Simulation summary

CaMnAsBr (space group Pmm2)
functional: GGA-PBEsol
remark: not the ground state
magnetic moment: 1.22 μ_B/atom

tetragonal Ba2FeMoSe6 (space group #87), under 3 GPa
functional: DFT-LDA
remark: doubtful
magnetic moment: 0.19 μ_B/atom

wüstite (iron(II) oxide), relaxed from I4/mmm
functional: r²SCAN
magnetic moment: 2.00 μ_B/atom

tetragonal CaMnSi (space group #129), +0.75% uniaxial strain parallel to [001]
functional: DFT-LDA
magnetic moment: 0.62 μ_B/atom